Computed values

Calculations on monoclinic Ta<sub>5</sub>Pt (C2/m, no. 12) with HISS yield a density of electronic states g(E) within roughly 0.2 eV on either side of the Fermi level of 0.441 states/eV per atom. Calculations on trigonal germanium telluride (P3m1, no. 156) with r²SCAN yield a density of electronic states g(E) within roughly 0.2 eV on either side of the Fermi level of 0.109 states/eV per atom. Calculations on orthorhombic Zr<sub>4</sub>TiZn (Cmmm, no. 65) with GGA-PBEsol yield a density of electronic states g(E) within roughly 0.2 eV on either side of the Fermi level of 1.226 states/eV per atom, a Hill-averaged shear modulus G<sub>H</sub> of 30.92 GPa, a VRH Young's modulus of 84.20 GPa, a Poisson's ratio ν<sub>H</sub> in the Hill approximation of 0.361, an aggregate compressional wave velocity V<sub>P</sub> of 4.611 km/s and a polycrystalline transverse sound velocity of 2.148 km/s. Calculations on the (11-20) surface of RuCoCu2Al6 (P3m1) (6.1 Å film) with GGA-PBEsol yield a density of electronic states g(E) within roughly 0.2 eV on either side of the Fermi level of 0.551 states/eV per atom. With HSE, we obtain for the monoclinic La<sub>6</sub>Ru<sub>2</sub>Zn(010) surface (C2/m, no. 12) (slab thickness = 7.8 Å) a density of electronic states g(E) within roughly 0.2 eV on either side of the Fermi level of 0.768 states/eV per atom. With GGA-PBEsol, we obtain for a (10-10)-oriented slab of CaAg<sub>2</sub>In (slab thickness of about 8 Å, indexed in the ordered cell, Ag atoms nearest the surface replaced with Zn) (remark: doubtful) a density of electronic states g(E) within roughly 0.2 eV on either side of the Fermi level of 0.467 states/eV per atom. With r2SCAN+D3(BJ)-ATM, we obtain for the tetragonal YScCu(110) surface (I4mm, no. 107) (slab thickness = 11.7 Å) a density of electronic states g(E) within roughly 0.2 eV on either side of the Fermi level of 1.276 states/eV per atom. Calculations on a (100)-oriented slab of gallium antimonide (ca. 14 Å thick, outermost antimony exchanged for bismuth) with HSE yield a density of electronic states g(E) within roughly 0.2 eV on either side of the Fermi level of 0.356 states/eV per atom. With HSEsol, we obtain for the tetragonal TiNb<sub>2</sub>(101) surface (I4/mmm, no. 139) (slab thickness = 12.4 Å) a density of electronic states g(E) within roughly 0.2 eV on either side of the Fermi level of 0.892 states/eV per atom. Calculations on the rhombohedral MgAu<sub>4</sub>CuAl<sub>2</sub>(10-10) surface (R-3m, no. 166) (slab thickness = 3.9 Å) with HSE yield a density of electronic states g(E) within roughly 0.2 eV on either side of the Fermi level of 0.267 states/eV per atom. Calculations on the (10-10) surface of ScCoGe (P-62m) (5.5 Å film) with HSE yield a density of electronic states g(E) within roughly 0.2 eV on either side of the Fermi level of 0.244 states/eV per atom, a degree of spin polarisation around E<sub>F</sub> of -28.87 % and a largest atomic spin magnetic moment of 2.062 μB. Calculations on the rhombohedral AuAg<sub>3</sub>In(11-20) surface (R3m, no. 160) (slab thickness = 7.4 Å) with r²SCAN yield a density of electronic states g(E) within roughly 0.2 eV on either side of the Fermi level of 0.257 states/eV per atom. Calculations on the (001) surface of BaIr2 (P4332) (5.0 Å film) with r²SCAN yield a density of electronic states g(E) within roughly 0.2 eV on either side of the Fermi level of 0.857 states/eV per atom. Calculations on the tetragonal SrCa<sub>2</sub>Al(110) surface (P4/mmm, no. 123) (slab thickness = 10.7 Å) with vdW-DF3-opt2 yield a density of electronic states g(E) within roughly 0.2 eV on either side of the Fermi level of 0.974 states/eV per atom. With HSE, we obtain for the alpha-dicobalt silicide(110) surface (slab thickness = 5.8 Å) a density of electronic states g(E) within roughly 0.2 eV on either side of the Fermi level of 0.106 states/eV per atom, a degree of spin polarisation around E<sub>F</sub> of 86.24 % and a largest atomic spin magnetic moment of 1.972 μB. With vdW-DF-cx, we obtain for the cubic Ti<sub>3</sub>Cu<sub>2</sub>O(001) surface (P4<sub>1</sub>32, no. 213) (slab thickness = 10.0 Å) a density of electronic states g(E) within roughly 0.2 eV on either side of the Fermi level of 0.990 states/eV per atom.